hybrid DFT (HSE06) run on Sn2STe3 (P-3m1) finished: electronic density of states near the Fermi level (within about 0.4 eV) = 0.427 states/eV per atom
DFT (r2SCAN) run on Hf5ZrRh4Cu2 (I4/mmm) finished: formation enthalpy = -0.62 eV/atom